Simulation summary

B11 ZrAg / r²SCAN / cohesive energy per atom 4.40 eV/atom
orthorhombic Ba2InSbSe5 in Cmc21 / r2SCAN+rVV10 / cohesive energy per atom 4.00 eV/atom
8H hexagonal perovskite LiBa4Ta3O12 / r2SCAN+rVV10 / cohesive energy per atom 6.80 eV/atom
fluorapatite (Ca5(PO4)3F) / r²SCAN / cohesive energy per atom 5.89 eV/atom
Heusler Pd2TiIn / r2SCAN+rVV10 / cohesive energy per atom 4.74 eV/atom
Ni2TiIn in Fm-3m / r²SCAN / cohesive energy per atom 4.47 eV/atom
FeB-type TiSi in Pnma / r²SCAN / cohesive energy per atom 5.47 eV/atom
monoclinic Bi2CdS4 in C2/m / r²SCAN / cohesive energy per atom 3.03 eV/atom
dolomite CaMg(CO3)2, r2SCAN-optimized structure / RPA / cohesive energy per atom 5.53 eV/atom
orthorhombic Cs2CuNbSe4 in Fddd / r²SCAN / cohesive energy per atom 3.90 eV/atom
L12 ScAl3 in Pm-3m / r²SCAN / cohesive energy per atom 4.18 eV/atom
rocksalt SrS in Fm-3m, r2SCAN+rVV10 optimized structure / AFQMC / cohesive energy per atom 4.83 eV/atom [experiment: cohesive energy = 4.65 eV per atom (from formation heats)]